Computed values

- Y2C2IBr, P substituting for Br in a sheet, 1 in 4: vdW-DF2 energy of substitution 2.98 eV
- PbF$_2$ (plumbous fluoride) in R-3m, Se-for-F substitution, -3% (111) epitaxial strain, dopant fraction 1/16: DFT-PBE (remark: doubtful: it includes the strain energy of another functional's geometry) energy of substitution 5.39 eV
- RbCu$_4$S$_3$ in P4/mmm, P-for-S substitution (8-fold site), 1/12 substitution: DFT-r2SCAN (remark: doubtful: it includes the strain energy of another functional's geometry) energy of substitution 0.05 eV
- KCl in Pm-3m, Ba substituting for K, 1 in 16: RPBE (remark: doubtful: it includes the strain energy of another functional's geometry) energy of substitution 1.42 eV
- SrPbGeO$_4$ in P2$_1$2$_1$2$_1$, F-for-O substitution (site 1 of 4), 1/16 substitution: PBEsol+D3(BJ) (remark: doubtful: it includes the strain energy of another functional's geometry) energy of substitution 0.56 eV
- GeSi$_6$ in Cm, As-for-Ge substitution (site 2 of 2), 1/6 substitution: SCAN (remark: doubtful: it includes the strain energy of another functional's geometry) energy of substitution 0.60 eV
- sinoite (disilicon dinitride oxide), Sb-for-Si substitution, 1/12 substitution: PET-OMat-S+D3(BJ) (machine-learned potential) energy of substitution 6.06 eV
- Zr$_2$N in P4$_2$/mnm, O-for-N substitution, 1/8 substitution: LAK (remark: doubtful: it includes the strain energy of another functional's geometry) energy of substitution -1.84 eV
- AgCu$_7$O$_4$ in P2/m, N-for-O substitution (4-fold site), 1/8 substitution: DFT-PBEsol energy of substitution 2.34 eV
- MnHfO$_3$ in R3c, Au-for-Mn substitution, 1/8 substitution: DFT (LDA) energy of substitution 2.59 eV
- CaF$_2$ (calcium difluoride) in Fm-3m, Cl-for-F substitution, 1/16 substitution: DFT-PBEsol (remark: doubtful: it includes the strain energy of another functional's geometry) energy of substitution 3.49 eV
- InGa3As4 in P-43m, Zn substituting for Ga, 1 in 12: DFT-r2SCAN (remark: doubtful) energy of substitution 0.64 eV
- rock salt tin antimonide, In-for-Sb substitution, 1/16 substitution: DFT-PBEsol energy of substitution 0.20 eV
- PbSi$_4$Ge$_5$ in I-4m2, As-for-Ge substitution (site 1 of 3), 1/25 substitution: PET-OMat-S (machine-learned potential) energy of substitution 0.21 eV
- ZnS in R3m, Sb substituting for S (site 1 of 3), 1 in 12: MACE-MPA-0+D3(BJ) (machine-learned potential) energy of substitution 3.17 eV
- α-quartz germanium(IV) oxide, F-for-O substitution, 1/18 substitution: r2SCAN+D3(BJ) energy of substitution 1.63 eV
- Pb$_3$SnS$_4$ in P4/mmm, Tl-for-Sn substitution, 1/4 substitution: DFT-PBE (remark: doubtful: it includes the strain energy of another functional's geometry) energy of substitution 0.29 eV
- Si4C3Ge in P-43m, B substituting for Si, 1 in 32: r2SCAN+D3(BJ) energy of substitution 1.71 eV
- ordered Al$_{0.25}$In$_{0.75}$P in P-43m, Hg-for-Al substitution, 1/4 substitution: DFT-r2SCAN (remark: doubtful) energy of substitution 2.46 eV
- ZrMoS$_3$Te in P3m1, vanadium-for-Zr substitution, 1/4 substitution: DFT-PBE (remark: doubtful: it includes the strain energy of another functional's geometry) energy of substitution 0.81 eV
- Ru3IrNi2Al6 in P4mm, Zn substituting for Ni (site 2 of 2), 1 in 4: SevenNet-l3i5 (machine-learned potential) energy of substitution 0.88 eV
- ordered Sn$_{0.125}$Ge$_{0.625}$Si$_{0.25}$ in P3m1, As-for-Sn substitution, 1/4 substitution: DFT-PBE energy of substitution 0.02 eV
- SiC in I-4m2, B substituting for C, under +1% of biaxial strain in the (001) plane, 1 in 27: DFT-PBEsol energy of substitution 2.22 eV
- ordered Ga$_{0.5}$Al$_{0.5}$N in R3m, Pb-for-Ga substitution, 1/7 substitution: MACE-MPA-0 (machine-learned potential) energy of substitution 3.68 eV